Calculations on the bond-breaking step that turns adsorbed SiHCH3 into adsorbed SiCH3 plus hydrogen adatom on Co/Si-terminated CoSi(100) with rev-vdW-DF2 yield a d(Si–H) at the transition state for the bond being cleaved of 2.55 Å, a magnitude of the imaginary vibrational wavenumber at the saddle point, slab kept rigid of 306 1/cm, a q_ads(TS), net Bader charge of 0.25 e and a ΔZPE‡ (forward) of -0.05 eV.